Calculated properties

Q: What does r2SCAN-D4//PBE0-D3(BJ) give for the gas-phase reaction GeCl3(NMe2) → GeHCl3 + MeN=CH2 (remark: not checked against measurements)?
A: The Δ‡H at 298 K (one step) is 287.1 kJ/mol.

Task: estimate the PW6B95-D3(BJ)//ωB97X-D3(BJ) (ωB97X-V for some structures) result for the addition reaction MoOF$_{4}$ + NH$_{3}$ → Mo(NH$_{2}$)(OH)F$_{4}$ in the gas phase (remark: not checked against measurements).
Answer: ΔH‡(298 K) relative to separated reactants on the singlet surface 142.9 kJ/mol

Q: What does CCSD(T)//PBE0-D3(BJ) give for the gas-phase reaction WHF5 → WF4 + HF (remark: not checked against measurements)?
A: The Δ‡H at 298 K (one step) is 138.5 kJ/mol.

Q: What does CCSD(T)//PBE0-D3(BJ) give for the gas-phase reaction Ti(CH3)2Cp2 → TiCp2 + C2H6 (remark: the same calculation in ωB97M-V missed its lab check on main-group barriers; the products need a change of spin)?
A: The one-step enthalpy of activation, 298 K is 157.3 kJ/mol.

Task: estimate the ωB97M-V//ωB97X-D3(BJ) result for the gas-phase oxygen transfer Ru(tmm)(CO)2 + N2O → RuO(tmm)(CO)2 + N2 (tmm: trimethylenemethane) (remark: this method missed its lab check on activation energies).
Answer: enthalpy of activation at 298 K (triplet pathway, from separated reactants) 173.9 kJ/mol

Task: estimate the ωB97M-V//ωB97X-D3(BJ) (ωB97X-V for some structures) result for the gas-phase reaction Ru(C6H6) + C6H5OH → RuH(OC6H5)(C6H6) (second reactant: a molecular model of a phenolic hydroxyl; surface modeled: an oxidised carbon mask, or a resist) (remark: not checked against measurements; another of the model's groups binds in the highest saddle, which may lie too low).
Answer: enthalpy of activation at 298 K (triplet pathway, from separated reactants) 21.1 kJ/mol

Task: estimate the PBE0-D3(BJ) result for the gas-phase reaction TeCl2 + H2O → TeCl(OH) + HCl (remark: not checked against measurements; the saddle lies below the separated products; the barrier from the reactants' complex may be much higher).
Answer: one-step enthalpic barrier at 298 K, measured from the isolated reactants 43.9 kJ/mol and single-step activation entropy from isolated reactants at T = 298 K, p = 1 bar -145 J/(mol K)

Q: What does PBE0-D3(BJ)//ωB97M-V give for the gas-phase reaction Ta(NtBu)(NEt2)3 + SiH4 → Ta(NtBu)H(NEt2)2 + SiH3(NEt2) (remark: not checked against measurements; the saddle lies below the separated products)?
A: The one-step enthalpic barrier at 298 K, measured from the isolated reactants is 47.8 kJ/mol.